{"compound": "hexagonal Hf5Mg", "space_group": "P-62m, #189", "method": "HSE06", "remark": "doubtful: it includes the strain energy of another functional's geometry", "E_form [eV atom⁻¹]": 0.08}
{"compound": "tetragonal AlHf5Hg4", "space_group": "P4/mmm, #123", "method": "GGA-PBEsol", "V/N [Å³/atom]": 19.8}
{"compound": "orthorhombic barium carbonate", "space_group": "Pmmn, #59", "method": "HSE06", "remark": "doubtful", "hole eff. mass (directional harmonic avg.) [m₀]": 2.133}
{"compound": "monoclinic PtS6Zr2", "space_group": "C2/m, #12", "system": "P = 6 GPa", "method": "HSE06+D3(BJ)", "electron effective mass [m₀]": 0.65}
{"compound": "orthorhombic FeGe2Lu", "space_group": "Cmcm, #63", "system": "under biaxial strain of -4.5% in the (001) plane, other dimensions fixed", "method": "HSE06", "computed energy band gap [eV]": 0.00}
{"compound": "tetragonal Al5CoNiRu3", "space_group": "P4mm, #99", "method": "GGA-PBEsol", "remark": "without LO-TO splitting", "highest Γ-point phonon frequency [cm-1]": 389}
{"compound": "tetragonal Co2Fe3Mn3Ni2", "space_group": "P4mm, #99", "system": "under biaxial strain of -2.25% in the (001) plane, other dimensions fixed", "method": "SevenNet-l3i5 (machine-learned potential)", "energy relative to the unstrained structure [meV atom⁻¹]": 15.16, "average in-plane stress (σ_xx + σ_yy)/2 (tensile > 0) [GPa]": -11.61}
{"compound": "orthorhombic AsBiGa2Sn4", "space_group": "Aem2, #39", "system": "+3.6% equibiaxial strain in (001)", "method": "OFR2", "computed energy band gap [eV]": 0.00}
{"compound": "wurtzite-derived zinc silicon nitride", "method": "v2-sregTM", "onset energy of strong light absorption (abs. coeff. 10/μm) [eV]": 4.901, "reflectance (589 nm) [%]": 15.58, "refractive index at 589 nm": 2.304, "extinction coefficient κ (λ = 589 nm)": 0.000, "refractive index at 193 nm": 2.887, "extinction coefficient κ (λ = 193 nm)": 1.141, "experimental value": "ZnSiN2 (Pna21): refractive index 2.18 (film, at 676.4 nm, in the basal plane, TM guided mode, assumed to be n_y)"}
{"compound": "tetragonal Au4Nb", "space_group": "I4/m, #87", "method": "LDA", "average DOS within approximately ±0.2 eV of the Fermi level [states/eV per atom]": 0.917}
{"compound": "L10 FeNi", "system": "uniaxial strain ε = +2.4% along [001]", "method": "EAM (force field)", "energy relative to the unstrained structure [meV atom⁻¹]": 2.213, "uniaxial normal stress (compression negative) [GPa]": 3.055}
{"compound": "tetragonal CoFe12Pt3", "space_group": "P4/mmm, #123", "method": "EAM (force field)", "remark": "doubtful: it relaxed to a cell whose proportions differ from the given one's by over 8%", "V/N [Å³/atom]": 11.5}
{"compound": "orthorhombic AlGaInN3", "space_group": "I212121, #24", "method": "MACE-MPA-0 (machine-learned potential)", "remark": "doubtful: a label or description may not fit the structure that was computed", "energy relative to the Pmm2 ordering with 60% unlike pairs [meV atom⁻¹]": -3.163}
{"compound": "tetragonal CrTa2Zn", "space_group": "P4/mmm, #123", "method": "MS-PBEl", "V/N [Å³/atom]": 15.1}
{"compound": "orthorhombic NiRh2Sr2", "space_group": "Immm, #71", "method": "r²SCAN", "average DOS within approximately ±0.2 eV of the Fermi level [states/eV per atom]": 0.806}
{"compound": "tetragonal Ag2BaInSe4", "space_group": "I-42m, #121", "method": "PET-OMAD-S (machine-learned potential)", "remark": "without LO-TO splitting", "highest Γ-point phonon frequency [cm-1]": 204}
{"compound": "tetragonal GePb3Se4", "space_group": "I4/mmm, #139", "method": "evGW@r2SCAN", "computed energy band gap [eV]": 0.56}
{"compound": "cubic Ru3V", "space_group": "Pm-3m, #221", "method": "PBEsol+SOC", "elastic constant C44 [GPa]": 199.1, "ν_VRH": 0.284, "speed of sound (longitudinal, polycrystalline) [km/s]": 6.792, "polycrystalline transverse sound velocity [km/s]": 3.728, "Debye characteristic temperature from elastic data [K]": 522.7}
{"compound": "Ca7Sb3O2", "space_group": "I4/mmm", "method": "MS-PBEl", "average DOS within approximately ±0.4 eV of the Fermi level [states/eV per atom]": 0.369}
{"compound": "MoOBr4", "space_group": "I4", "method": "rev-vdW-DF2", "computed min. direct gap [eV]": 0.546}
{"compound": "In2GeTe4", "space_group": "I-4m2", "system": "on the lattice of Bi2GeTe4", "method": "r²SCAN", "computed energy band gap [eV]": 0.00}
{"compound": "trigonal Mg2PbS3", "space_group": "P3m1, #156", "method": "HSE06", "a-axis lattice constant [angstrom]": 4.073, "unit cell dimension c [angstrom]": 10.97, "mass density [g/cc]": 3.710, "mean nearest-neighbour distance [angstrom]": 2.514}
{"compound": "tetragonal C4CoFeMn2", "space_group": "I-4, #82", "system": "uniaxial strain ε = -3.6% along [001]", "method": "GGA-PBEsol", "a-axis lattice constant [angstrom]": 4.294, "unit cell dimension c [angstrom]": 8.156, "mass density [g/cc]": 6.022, "mean nearest-neighbour distance [angstrom]": 1.821, "shortest Fe–neighbor distance in the first coordination shell [angstrom]": 1.813, "distance from iron to the furthest atom in its first coordination sphere [angstrom]": 1.813}
{"compound": "hexagonal Fe3Pt2", "space_group": "P63/mmc, #194", "method": "GGA-PBEsol", "V/N [Å³/atom]": 15.8}